LAK on r²SCAN geometries predicts that a Zn atom (bonded to 5 O; 2.78 Å from the defect) at interstitial H (charge -1; as a hydroxyl; nearest metals Ga at 2.3 Å, Ga at 2.5 Å, Zn at 2.8 Å, In at 2.9 Å and In at 3.0 Å) in amorphous InGaZnO4 (remark: such values missed their lab check; a learned potential made the glass; it may ionize in a larger cell; metals trap two of the electrons, and in HSE06 such forms are almost never as stable as charge +1; includes a lasting rearrangement of the glass) has a ⁶⁷Zn quadrupolar coupling constant C_Q of -28.5 MHz.